crystal & case & theory & remark & intrinsic activation energy (relative to the adsorbed reactant) [eV] & TS energy relative to separated reactants [eV] & transition-state energy relative to the adsorbed products [eV] & overall activation barrier including product desorption (maximum energy increase from any state to a subsequent one) [eV] \\
\hline
amorphous SiO₂ with 4.1 F/nm² & ligand transfer F* + HCOOH → HCOO* + HF, which hands HCOO to a top Si atom (originally bonded to 3 O and 1 F), lateral cell area of 1.45 nm² & ωB97M-V//r2SCAN+rVV10 & r2SCAN+rVV10 missed its lab check on barriers; one patch of a glass that a learned potential made; the surface is metastable, as it has a lower form & 1.14 & 0.54 & 0.53 & 1.14 \\